Calculated properties

Formula & Space group & Case & Method & Remark & E_strained − E_unstrained [meV per atom] & σ (uniaxial, tension positive) [GPa] \\
\hline
AlN & F-43m & -3% uniaxial strain along [110] & TM & - & 10.05 & -10.42 \\
MgV2O6 & #12 & -3.6% [100] uniaxial strain, lateral dimensions fixed & MACE-MPA-0 (machine-learned potential) & doubtful: a label or description may not fit the structure that was computed & 3.564 & -1.950 \\
Zn4SeSPo2 & I-4 & +2% uniaxial strain along [110] & GAM & - & 1.602 & 0.979 \\
hexagonal ZnTe & #186 & +4.5% uniaxial deformation along [0001] & LDA & - & 15.22 & 4.215 \\